Simulation summary

formula & space group & system & functional & remark & result \\
\hline
outward diffusion of B at the Rh(100) surface & - & 1.7 B atoms/nm², from its most stable site up to 2.15 Å deep to that on the surface & rev-vdW-DF2 & not checked against measurements & overall barrier height excluding zero-point energy 0.23 eV; ZPE(TS) − ZPE(IS) -0.05 eV; pre-exponential factor at 300 °C 1.7e+13 s⁻¹ \\
surface step Ir(acac)3* → Ir(CH$_3$C(O)CC(CH$_3$)O)(acac)2* + H* on a slab of Ir(111) carrying 3.7 preadsorbed CH$_3$ per nm² & - & 1.61 nm² cell, acac: acetylacetonate & harmonic transition-state theory on r²SCAN+rVV10//rev-vdW-DF2 & the same calculation in rev-vdW-DF2 missed its lab check on clean surfaces' barriers; any barrier to entering the layer is left out; may be too fast, as any rise to the separated fragments isn't counted & log10 of the reactive sticking coefficient at 300 °C, neglecting site blocking by the layer 0.0 \\
4H polytype of SiC (P6₃mc) with vanadium substituted for 2.78% of its carbon atoms (1.3×10²¹ dopants per cm³) & - & periodic array of neutral dopants, site beside 4 Si (hexagonal), at the undoped r2SCAN lattice, site symmetry m, no spin-orbit coupling & LAK on r²SCAN geometries & not checked against measurements; another form is close in energy, and other methods may prefer it & calculated second-lowest majority-spin impurity band in the forbidden gap, mean energy relative to the valence band edge 0.83 eV; calculated lower edge of the second-lowest majority-spin in-gap impurity band relative to the valence band maximum 0.59 eV; calculated upper band edge of the second-lowest majority-spin defect band in the gap, relative to the valence band top 1.10 eV; fractional occupancy of the second-lowest impurity band in the band gap, majority spin 100 %; second-lowest majority-spin in-gap impurity-band weight on V 49 %; share of the second-lowest majority-spin intragap impurity band carried by the host atoms adjacent to the V dopant 21 % \\
bare TiC(100) & - & ordered monolayer of the phosphonic acid C6H7O3P (R-PO(OH)2 → RPO3H* + ½ H2, R = phenyl), 4.29 molecules per nm², 2 per cell & rev-vdW-DF2 & this kind of calculation missed its lab check; such tilts were far too large & average tail tilt angle from the surface normal 33 ° \\
GaN(0001)–Al$_2$O$_3$ interface structure & - & Ga atom (bonded to 3 N at 1.86 to 1.87 Å; 3.2 Å from the defect's centre; 1.4 Å into the GaN from the interface at the Ga face (0001) of GaN) at an O vacancy with added 2 H (charge +4; 1.7 Å into the amorphous Al2O3 from the interface at the Ga face (0001) of GaN) in a stack & HSE06 ΔSCF & atoms' shifts narrowly missed their lab check; one small model of the interface; the glass has partly ordered; includes a wider rearrangement of the stack; the passivant doesn't stay bonded at the defect & Ga 2p core-level shift relative to the mean binding energy inside defect-free GaN 2.11 eV \\
non-crystalline In-Ga oxide of metal composition In:Ga = 2:1 & - & O atom (bonded to 2 In and 1 Ga; to 3 In and 1 Ga without the defect; 3.53 Å from the defect) at interstitial H (charge -1; as a hydroxyl; nearest metals Ga at 2.5 Å, In at 2.6 Å, In at 2.7 Å, Ga at 2.8 Å and In at 3.5 Å) & LAK on r²SCAN geometries & such values missed their lab check; a learned potential made the glass; it may ionize in a larger cell; metals trap two of the electrons, and in HSE06 such forms are almost never as stable as charge +1 & C_Q (e²qQ/h) of ¹⁷O 5.19 MHz \\
orthorhombic dinickel silicide & Pnma & Mg diffusion via vacancies, on Ni's site, paired with a vacancy of Ni, axes b < a < c & RPBE on r²SCAN geometries & the same calculation in r2SCAN missed its lab check & activation energy of diffusion at a fixed vacancy concentration 1.15 eV \\
amorphous HfO$_2$ layer between (001)-oriented TiN electrodes & - & Ti atom (bonded to 6 N at 2.08 to 2.37 Å; bonded to the added N; in the electrode's outer plane) at N on O's site (2.4 Å into the amorphous HfO2 from the electrode's outer plane) in a stack & LAK ΔSCF on r²SCAN geometries & atoms' shifts narrowly missed their lab check; one small model of the interface; the stack has a lower, rebuilt form; includes a wider rearrangement of the stack & Ti 2p3/2 core-electron binding energy (CEBE) from the Fermi level, with one-line calibration to experiment 455.07 eV; Ti 2p BE shift vs. the mean BE inside the defect-free electrode 0.01 eV \\
non-crystalline Ga-Zn oxide of metal composition Ga:Zn = 2:1 & - & O atom (neighbours Ga at 1.81 Å (which has 4 O), Ga at 1.83 Å (4 O), Zn at 2.04 Å (5 O)), defect-free, quenched sample 7, 1 eV broadening, energy scale calibrated to ZnO's measured peak & r²SCAN with half a core hole & not checked against measurements; a learned potential made the glass & O K-edge absorption cross section at the 1st of 2 peaks 1.15 Mb; O K-edge absorption cross section at the 2nd of 2 peaks 0.44 Mb \\
wurtzite AlN & P63mc & Ga on Al's site next to a vacancy of N, charge +3, atom: Ga with 3 N at 1.86 to 1.87 Å, part of the defect & r²SCAN ΔSCF & such values missed their lab check, which had only other elements & ΔE$_B$(Ga 2p) relative to Ga_Al (q = 0) 2.30 eV; Ga 2p BE shift due to initial-state effects, relative to the Ga-on-Al defect at q = 0 2.39 eV; core-hole screening contribution to the Ga 2p binding-energy shift with respect to substitutional Ga_Al with charge 0 -0.09 eV \\
non-crystalline Ga-Zn oxide of metal composition Ga:Zn = 5:1 & - & O atom (bonded to 3 Ga; 3.73 Å from the defect) at interstitial H (charge +1; as a hydroxyl; nearest metals Ga at 2.4 Å, Ga at 2.5 Å, Ga at 2.7 Å, Ga at 3.1 Å and Ga at 3.4 Å) & DFT (r2SCAN) & such values missed their lab check; a learned potential made the glass; includes a lasting rearrangement of the glass & C_Q (e²qQ/h) of ¹⁷O 5.97 MHz; asymmetry parameter of the nuclear quadrupole interaction 0.27 \\
diffusion of the pair of substitutional B and a vacancy on Si sites along the (112)[1-10] symmetric tilt grain boundary in C11b MoSi2 & - & - & RPBE & not checked against measurements & energy of the defect at the boundary minus that of the same defect in bulk MoSi$_2$ -2.91 eV \\
germanium & - & complex formed by substitutional As and the vacancy, in its lowest form at each charge & hybrid DFT (HSE06) & - & algebraically smallest eigenvalue of P$_{ij}$, the elastic dipole tensor, in the 0 charge state (positive if the crystal expands) -17.7 eV; intermediate eigenvalue of the elastic dipole tensor in charge state 0 (positive for lattice expansion) -6.4 eV; maximum eigenvalue of the elastic dipole tensor P$_{ij}$ for q = 0 (positive = expansive) 1.3 eV \\
SiMe4 adsorbed on Si0.5Ge0.5(100), with OH on each dimer's Si and H on its Ge, on alternate sides of the row & - & coverage 0.82 per nm², intact & ωB97M-V//r²SCAN+rVV10 & not checked against measurements; one random arrangement of the alloy & E$_{ad}$ (negative values indicate attraction to the surface) -0.46 eV \\
Si$_2$Cl$_6$(ads) on (Co,Si)-terminated CoSi(100) with preadsorbed Co (20.5 nm⁻²) & - & 1.17 nm² cell & rev-vdW-DF2 & this method missed its lab check on clean surfaces; it may split as it lands; an adsorbed state may be short-lived; it binds differently on the clean surface & weakening of adsorption relative to the clean surface (positive if weaker) 0.81 eV \\
amorphous Al2O3 & - & one triplet O2 molecule, at one cell's lowest site, centred 2.47 Å from the nearest atom of the undisturbed glass, closest contact O to Al 2.40 Å & rev-vdW-DF2 on r²SCAN+rVV10 geometries & not checked against measurements; a learned potential made the glass; the search can miss sites where the gas takes an electron or reacts & energy of solution from the gas phase (negative if energetically favourable) 1.06 eV \\